DFT results

According to SOGGA, Ta₃V₃In₂ (space group I4mm) has a density of states within about 0.2 eV of the Fermi level of 0.669 states/eV per atom.